- CsNaTe in P4/nmm, #129, Vac(Cs): r²SCAN+rVV10 with HSE06 band edges (remark: further charges may be stable) E_ZPL (electron capture, initial charge 0) 2.35 eV, Franck-Condon shift dFC for capture of an electron by a center of charge 0 0.45 eV, ⟨ħω⟩ (e⁻ capture, initial q = 0) 15 meV, S (Huang–Rhys, lower bound) for e⁻ capture at q = 0 30.4, classical nonradiative multiphonon (NMP) barrier for electron capture in charge state 0 2.02 eV, vertical emission energy for radiative electron capture by the 0 state 1.90 eV
- chalcopyrite CuBSe₂, Br(Se): r²SCAN with HSE06 band edges ZPL for capture of a valence-band hole (initial charge state 0) 1.21 eV, lattice relaxation energy for hole capture by the 0 charge state 0.19 eV, ⟨ħω⟩ (h⁺ capture, initial q = 0) 42 meV, Huang–Rhys factor (lower bound) for hole capture in the 0 charge state 4.6, classical nonradiative hole-trapping barrier (defect charge 0 before capture) 1.32 eV, luminescence band maximum for radiative capture of a hole by the defect with charge 0 1.01 eV
- cesium hexafluorohafnate in P3̄m1, #164, S(F): r²SCAN with HSE06 band edges (remark: further charges may be stable) ZPL for capture of a valence-band hole (initial charge state -1) 5.33 eV, lattice relaxation energy for hole capture by the -1 charge state 1.20 eV, ⟨ħω⟩ (h⁺ capture, initial q = -1) 39 meV, Huang–Rhys factor (lower bound) for hole capture in the -1 charge state 30.5, classical nonradiative hole-trapping barrier (defect charge -1 before capture) 3.56 eV, luminescence band maximum for radiative capture of a hole by the defect with charge -1 4.13 eV
- SbO(AsO4) in P212121, Fe on Sb's site: r²SCAN with HSE06 band edges ZPL for capture of a valence-band hole (initial charge state -1) 2.35 eV, lattice relaxation energy for hole capture by the -1 charge state 0.79 eV, ⟨ħω⟩ (h⁺ capture, initial q = -1) 82 meV, Huang–Rhys factor (lower bound) for hole capture in the -1 charge state 9.6, classical nonradiative hole-trapping barrier (defect charge -1 before capture) 0.78 eV, luminescence band maximum for radiative capture of a hole by the defect with charge -1 1.57 eV
- MgGe₂O₅ in P1̄, #2, N(O), 2i Wyckoff site with reduced coordinates (0.41, 0.2, 0.0): r²SCAN with HSE06 band edges ZPL for capture of a valence-band hole (initial charge state -1) 2.54 eV, lattice relaxation energy for hole capture by the -1 charge state 1.41 eV, ⟨ħω⟩ (h⁺ capture, initial q = -1) 47 meV, Huang–Rhys factor (lower bound) for hole capture in the -1 charge state 30.1, classical nonradiative hole-trapping barrier (defect charge -1 before capture) 0.23 eV, luminescence band maximum for radiative capture of a hole by the defect with charge -1 1.13 eV
- α-V2O5 in Pmmn, Mo on V's site: r²SCAN+rVV10 with HSE06 band edges (remark: further charges may be stable) ZPL for capture of a valence-band hole (initial charge state 0) 2.71 eV, lattice relaxation energy for hole capture by the 0 charge state 0.49 eV, ⟨ħω⟩ (h⁺ capture, initial q = 0) 89 meV, Huang–Rhys factor (lower bound) for hole capture in the 0 charge state 5.5, classical nonradiative hole-trapping barrier (defect charge 0 before capture) 2.54 eV, luminescence band maximum for radiative capture of a hole by the defect with charge 0 2.23 eV
- ordered In₀.₂₅Al₀.₇₅P in P4̄3m, #215, P(Al): HSE06 ZPL for capture of a valence-band hole (initial charge state +1) 1.26 eV, lattice relaxation energy for hole capture by the +1 charge state 0.32 eV, ⟨ħω⟩ (h⁺ capture, initial q = +1) 40 meV, Huang–Rhys factor (lower bound) for hole capture in the +1 charge state 8.0, classical nonradiative hole-trapping barrier (defect charge +1 before capture) 0.71 eV, luminescence band maximum for radiative capture of a hole by the defect with charge +1 0.95 eV
- La6WO12 in R-3, interstitial La: r²SCAN with HSE06 band edges (remark: further charges may be stable) ZPL for capture of a valence-band hole (initial charge state +2) 3.06 eV, lattice relaxation energy for hole capture by the +2 charge state 1.06 eV, ⟨ħω⟩ (h⁺ capture, initial q = +2) 66 meV, Huang–Rhys factor (lower bound) for hole capture in the +2 charge state 16.2, classical nonradiative hole-trapping barrier (defect charge +2 before capture) 0.94 eV, luminescence band maximum for radiative capture of a hole by the defect with charge +2 2.00 eV
- C6H2PO2F5 in P21, O vacancy, site 2a at 0.26 0.17 0.03: r²SCAN+rVV10 with HSE06 band edges E_ZPL (electron capture, initial charge +1) 4.53 eV, Franck-Condon shift dFC for capture of an electron by a center of charge +1 2.25 eV, vertical emission energy for radiative electron capture by the +1 state 2.28 eV, PL FWHM (300 K, electron capture, initial charge +1) 0.97 eV
- ZnZrNb₂O₈ in P2, #3, Hᵢ: r²SCAN with HSE06 band edges ZPL for capture of a valence-band hole (initial charge state 0) 4.19 eV, lattice relaxation energy for hole capture by the 0 charge state 0.98 eV, ⟨ħω⟩ (h⁺ capture, initial q = 0) 69 meV, Huang–Rhys factor (lower bound) for hole capture in the 0 charge state 14.2, classical nonradiative hole-trapping barrier (defect charge 0 before capture) 2.62 eV, luminescence band maximum for radiative capture of a hole by the defect with charge 0 3.21 eV
- Mg6GeO8 in Fm-3m, Mg on Ge's site: r²SCAN with HSE06 band edges (remark: further charges may be stable) E_ZPL (electron capture, initial charge -1) 3.38 eV, Franck-Condon shift dFC for capture of an electron by a center of charge -1 1.22 eV, ⟨ħω⟩ (e⁻ capture, initial q = -1) 67 meV, S (Huang–Rhys, lower bound) for e⁻ capture at q = -1 18.3, classical nonradiative multiphonon (NMP) barrier for electron capture in charge state -1 0.95 eV, vertical emission energy for radiative electron capture by the -1 state 2.15 eV
- calcium orthostannate in Pbam, #55, N(O), at (x, y, z) = (0.23, 0.05, 0), Wyckoff 4g: r²SCAN with HSE06 band edges ZPL for capture of a valence-band hole (initial charge state -1) 2.53 eV, lattice relaxation energy for hole capture by the -1 charge state 0.99 eV, ⟨ħω⟩ (h⁺ capture, initial q = -1) 52 meV, Huang–Rhys factor (lower bound) for hole capture in the -1 charge state 18.9, classical nonradiative hole-trapping barrier (defect charge -1 before capture) 0.59 eV, luminescence band maximum for radiative capture of a hole by the defect with charge -1 1.53 eV